Calculated properties

## trigonal ZnGeN2 (#156), keeping the ZnSiN2 lattice
PET-OMAD-S+D3(BJ) (machine-learned potential) results
softest optical mode frequency at q = 0 (negative if unstable): 73.54 cm-1

## trigonal ScGe2InTe5 (#156)
rVV10 results
atomic volume: 30 Å^3/atom

## tetragonal MgCu2 (#139)
PBE results
mean density of states in a window of roughly ±0.2 eV centred on E_F: 0.338 states/eV per atom
average band velocity magnitude at E_F: 9.994 10⁵ m/s

## rutile GeO2 (P42/mnm)
PBE results
remark: without LO-TO splitting
highest Γ-point phonon frequency: 786 cm-1
experiment: highest zone-centre phonon 870 cm⁻¹ (rutile, B2g Raman)